pristine AlN(10-10), band of the symmetric C-H stretch of CH3 bonded to N (6 modes per cell) at the reacting site after the step Hf(NMe2)4 → Hf(NMe2)3* + NMe2*, 0.9 nm² surface cell by HSE06-D3(BJ) (remark: the product may have lower forms) => ω<sub>harm</sub> (intensity-weighted mean) 2974 cm^-1
reconstructed amorphous SiO<sub>2</sub> with F, one impact of a neutral 50 eV Ar atom, perpendicular incidence, target point 0.1 Å from the highest Si, line 0.89 Å from F lying 0.8 Å above the top and 0.10 Å from Si lying 0.4 Å below the top, substrate at 0 K, depth zero at the host's highest atom and negative above it by r²SCAN molecular dynamics (remark: one trajectory, not a mean; a learned potential made the glass) => net potential-energy increase ΔE<sub>p</sub> after 25.6 fs 16.52 eV, net potential-energy increase ΔE<sub>p</sub> after 38.6 fs 15.71 eV, net potential-energy increase ΔE<sub>p</sub> after 51.2 fs 18.66 eV, net potential-energy increase ΔE<sub>p</sub> after 62.7 fs 19.92 eV, net potential-energy increase ΔE<sub>p</sub> after 74.7 fs 21.03 eV, net potential-energy increase ΔE<sub>p</sub> after 115.9 fs 26.67 eV